r2SCAN + Landauer transport run on Cu at the Co site of the Σ9 (221) symmetric tilt grain boundary about [1-10] in fluorite CoSi2, solute coverage of 0.79 nm⁻² (remark: this method missed its lab check on pure metals' clean boundaries; may not be converged) finished: excess specific resistance relative to the clean boundary = 0.060 fΩ m², areal resistance = 2.04 fΩ m², electron reflection coefficient R (mean) = 62.4 %, ballistic Landauer conductance per unit area = 0.3057 ×10¹⁵ S/m²
PBEsol + Landauer transport run on (011)-twinned MnP-type NiSi with Si replaced by Co at the twin boundary, solute coverage of 1.51 nm⁻² (remark: the same calculation in r2SCAN missed its lab check on pure metals' clean boundaries; the solute hardly binds there; the solute's site lies off the boundary plane; what a magnetic solute adds depends strongly on the functional; may not be converged) finished: excess specific resistance relative to the clean boundary = 0.5 fΩ m², areal resistance = 2.28 fΩ m², electron reflection coefficient R (mean) = 56.5 %, ballistic Landauer conductance per unit area = 0.2480 ×10¹⁵ S/m²
r2SCAN + Landauer transport run on Zn at the Σ5(001) twist GB in fcc Ir, substitutional (Ir replaced), solute loading 2.71 atoms per nm² (remark: this method missed its lab check on pure metals' clean boundaries; may not be converged) finished: excess specific resistance relative to the clean boundary = 0.198 fΩ m², areal resistance = 0.802 fΩ m², electron reflection coefficient R (mean) = 61.9 %, ballistic Landauer conductance per unit area = 0.7720 ×10¹⁵ S/m²
LDA + Landauer transport run on manganese-containing Σ = 3 (110) twist boundary in body-centred cubic Mo, substitutional (Mo replaced), solute loading 1.19 atoms per nm² (remark: the same calculation in r2SCAN missed its lab check on pure metals' clean boundaries; the functionals differ widely on the added resistance; what a magnetic solute adds depends strongly on the functional; the functionals differ on the solute's moment; may not be converged) finished: excess specific resistance relative to the clean boundary = 0.049 fΩ m², areal resistance = 0.776 fΩ m², electron reflection coefficient R (mean) = 48.5 %, ballistic Landauer conductance per unit area = 0.6248 ×10¹⁵ S/m²
PBEsol + Landauer transport run on S at the symmetric Σ3 (111)[1-10] tilt GB in body-centered cubic W, interstitial occupancy, solute areal density of 1.44×10¹⁴ cm⁻² (remark: the same calculation in r2SCAN missed its lab check on pure metals' clean boundaries; may not be converged) finished: excess specific resistance relative to the clean boundary = -0.24 fΩ m², areal resistance = 1.17 fΩ m², electron reflection coefficient R (mean) = 52.0 %, ballistic Landauer conductance per unit area = 0.4457 ×10¹⁵ S/m²
PBEsol + Landauer transport run on Mo replacing Cu at the (211) twin in θ-phase CuAl2, solute coverage of 1.36 nm⁻² (remark: the same calculation in r2SCAN missed its lab check on pure metals' clean boundaries; may include another fault beside the boundary; may not be converged) finished: excess specific resistance relative to the clean boundary = 0.136 fΩ m², areal resistance = 1.00 fΩ m², electron reflection coefficient R (mean) = 49.8 %, ballistic Landauer conductance per unit area = 0.4961 ×10¹⁵ S/m²
r2SCAN + Landauer transport run on C54 TiSi2 (113) twin boundary with Mn substituting for Ti, solute density 1.4 per nm², axis labels chosen so that a < b < c (remark: this method missed its lab check on pure metals' clean boundaries; what a magnetic solute adds depends strongly on the functional; the functionals differ on the solute's moment; may not be converged) finished: excess specific resistance relative to the clean boundary = 0.16 fΩ m², areal resistance = 1.83 fΩ m², electron reflection coefficient R (mean) = 52.4 %, ballistic Landauer conductance per unit area = 0.2859 ×10¹⁵ S/m²
LAK + Landauer transport run on Zn at the Σ13 (431)[-111] symmetric tilt grain boundary in fcc Cu, substituting for Cu, 1.02 solute atoms per nm² (remark: the same calculation in r2SCAN missed its lab check on pure metals' clean boundaries; may not be converged) finished: excess specific resistance relative to the clean boundary = -0.008 fΩ m², areal resistance = 0.138 fΩ m², electron reflection coefficient R (mean) = 13.7 %, ballistic Landauer conductance per unit area = 0.9954 ×10¹⁵ S/m²
PBEsol + Landauer transport run on Co substituting for Ni at the Σ5 (210)[001] symmetric tilt grain boundary in CsCl-type NiAl, 5.45 solute atoms per nm² (remark: the same calculation in r2SCAN missed its lab check on pure metals' clean boundaries; the solute hardly binds there; the solute's site lies off the boundary plane; what a magnetic solute adds depends strongly on the functional; the functionals differ on the solute's moment; may not be converged; its magnetic state is unsure) finished: excess specific resistance relative to the clean boundary = 0.236 fΩ m², areal resistance = 1.02 fΩ m², electron reflection coefficient R (mean) = 51.0 %, ballistic Landauer conductance per unit area = 0.5006 ×10¹⁵ S/m²
r2SCAN + Landauer transport run on Mo_Al at the Σ11 (113)[1-10] STGB in L1₂ Al3Sc, solute coverage of 1.81 nm⁻² (remark: this method missed its lab check on pure metals' clean boundaries; may not be converged) finished: excess specific resistance relative to the clean boundary = -0.1 fΩ m², areal resistance = 1.64 fΩ m², electron reflection coefficient R (mean) = 48.5 %, ballistic Landauer conductance per unit area = 0.2950 ×10¹⁵ S/m²
PBEsol + Landauer transport run on Sn substituting for Ru at the Σ3 (111)[1-10] symmetric tilt grain boundary in CsCl-type RuAl, 1.62 solute atoms per nm² (remark: the same calculation in r2SCAN missed its lab check on pure metals' clean boundaries; the solute hardly binds there; the solute's site lies off the boundary plane; may not be converged) finished: excess specific resistance relative to the clean boundary = 0.19 fΩ m², areal resistance = 1.68 fΩ m², electron reflection coefficient R (mean) = 70.0 %, ballistic Landauer conductance per unit area = 0.4157 ×10¹⁵ S/m²